Task: estimate the DFT-r2SCAN result for YCu (Pm-3m).
Answer: volume 20.9 Å3/atom